[SOGGA] Mn1 Pt1 Si2 (P2_1) (remark: doubtful: it includes the strain energy of another functional's geometry): E_f = -0.57 eV atom⁻¹